First-principles data

Calculations on Nb substituting for Ti in Ti2VMo2 [R-3m] (1 in 14) with PET-OMat-S (machine-learned potential) yield a substitution energy of 0.11 eV.
With DFT-PBEsol, we obtain for Sb substituting for Sn (site 1 of 2) in Pb2Sn4S3Se3 [P2/m] (1 in 8) a cell length a of 7.208 Å, a b of 4.204 Å, a c-axis length of 10.15 Å, a mean distance between the dopant and its 6 nearest neighbours of 2.858 Å and a change in cell volume per atom of 0.246 %.
Calculations on the RbGaSbH (11-20) surface [P3m1] (thickness t = 4.4 Å) with DFT-r2SCAN yield an electron affinity of 2.64 eV.
Calculations on intermetallic V<sub>5</sub>MnRu<sub>6</sub> [Cmmm] with WC (remark: not the ground state; doubtful: it includes the strain energy of another functional's geometry) yield a ΔE<sub>f</sub> of -0.22 eV/atom.
Calculations on the intermetallic LaYInGa (110) surface [F-43m] (thickness t = 10.5 Å) with rMS-RPBEl (remark: doubtful: it includes the strain energy of another functional's geometry) yield a surface energy per unit area of 0.85 J m-2.
Calculations on an In-on-Zn substitution in intermetallic YSc<sub>2</sub>Pd<sub>4</sub>Zn [R-3m] (substitution level 1/4) with r2SCAN+rVV10 yield a N(E) within ~0.4 eV of E<sub>F</sub> of 0.585 states/eV per atom.
Calculations on the neutral Se vacancy (next to 5 Ca and 1 Sc) in calcium scandium selenide CaScSe<sub>2</sub> [P4/nmm] (periodic cell with 32 atoms) with DFT-HSE06 yield a N(E) within ~0.4 eV of E<sub>F</sub> of 0.317 states/eV per atom.
Calculations on the (110) surface of TiNb2C2 [C2/c] (17.8 Å film) with DFT-HSE06 (remark: doubtful: it includes the strain energy of another functional's geometry) yield a surface energy per unit area of 3.33 J m-2.
With DFT-r2SCAN, we obtain for a P-on-Se substitution (4-fold site) in strontium tin selenide Sr<sub>2</sub>SnSe<sub>4</sub> [Ama2] (substitution level 1/16) a M<sub>tot</sub> per cell of 1 μ_B and a maximum spin magnetic moment on a single atom of 0.405 μ_B.
Calculations on a neutral Co-on-Al antisite defect (next to 6 Al, 6 Co and 2 Ir) in intermetallic IrCo<sub>4</sub>Al<sub>5</sub> [Cmmm] (relative to the pure elements, supercell of 40 atoms) with PET-OMat-S (machine-learned potential) yield a formation energy of 1.81 eV.
With AM05, we obtain for α-diniobium carbide [Pnma] a N(E) within ~0.4 eV of E<sub>F</sub> of 0.479 states/eV per atom.
Calculations on a (101)-oriented surface of palladium germanide Pd<sub>2</sub>Ge [I4/mmm] (thickness t = 13.3 Å) with DFT-PBEsol yield a workfunction of 4.60 eV.
Calculations on the (11-20) surface of CaMg5As4 [P-3m1] (6.4 Å film) with DFT-PBEsol yield a valence band maximum below the vacuum level of 4.55 eV.
With DFT-PBEsol, we obtain for a neutral vanadium-on-Ti antisite defect in intermetallic Ti<sub>2</sub>VPd<sub>9</sub> [P4/mmm] (relative to the pure elements, supercell of 48 atoms) a formation energy of 1.73 eV.
Calculations on a neutral O interstitial in WMo [R3] (32-atom cell, W-rich) with MS0 (remark: doubtful: it includes the strain energy of another functional's geometry) yield a formation energy of 0.30 eV.
Calculations on Ca5Au4In [P4/mmm] with DFT-PBEsol yield a ΔE<sub>f</sub> of -0.70 eV/atom.
Calculations on the (110) surface of MgTaIrZn [F-43m] (13.3 Å film) with DFT-r2SCAN yield a surface energy per unit area of 1.86 J m-2.
With PBEsol+D3(BJ), we obtain for the neutral Al vacancy in a sheet of NaAlP<sub>2</sub>Se<sub>6</sub> (periodic cell with 40 atoms) (remark: doubtful: the moment doesn't fit the electron count, so bands are partly filled on this k-mesh) a M<sub>tot</sub> per cell of 2.792 μ_B and a maximum spin magnetic moment on a single atom of 0.143 μ_B.
With DFT-PBEsol, we obtain for the intermetallic W<sub>2</sub>Al<sub>5</sub> (100) surface [P4/mbm] (thickness t = 4.6 Å) a N(E) within ~0.2 eV of E<sub>F</sub> of 0.716 states/eV per atom.
With DFT-r2SCAN, we obtain for the (10-10) surface of RuCo3 [P-3m1] (6.7 Å film) a N(E) within ~0.2 eV of E<sub>F</sub> of 0.911 states/eV per atom, a spin polarisation of the electronic states near the Fermi level of -48.34 % and a maximum spin magnetic moment on a single atom of 2.079 μ_B.
Calculations on the scandium niobium boride ScNb<sub>2</sub>B<sub>6</sub> [P6/mmm] with DFT-PBEsol yield a C<sub>33</sub> of 449.7 GPa, a C<sub>44</sub> of 260.0 GPa, a Poisson's ratio (Voigt–Reuss–Hill average) of 0.160, a longitudinal sound velocity v<sub>l</sub> (polycrystalline) of 9.960 km/s, a transverse acoustic velocity v<sub>T</sub> in polycrystalline form of 6.334 km/s and a Debye temperature Θ<sub>D</sub> from the average sound velocity of 989.8 K.
With DFT-r2SCAN, we obtain for a neutral F interstitial in Ge<sub>5</sub>Si<sub>2</sub>C [Pm] (relative to the pure elements, supercell of 32 atoms) a formation energy of -1.84 eV.
Calculations on the cadmium tin sulfide CdSnS<sub>2</sub> [P4/mmm] with rVV10 yield a N(E) within ~0.4 eV of E<sub>F</sub> of 0.169 states/eV per atom.
Calculations on a neutral Ti-on-Nb antisite defect in intermetallic TiNb<sub>2</sub>Ru<sub>4</sub>Al [R-3m] (relative to the pure elements, supercell of 32 atoms) with r2SCAN+SOC yield a formation energy of -1.25 eV.